First-principles data

Q: What does r²SCAN give for Ca5AgGa2 in I4/mcm, No. 140?
A: The Bader volume averaged over Ca sites is 17.8 Å³, the Bader volume averaged over Ag sites is 56.1 Å³ and the Bader volume averaged over Ga sites is 45.0 Å³.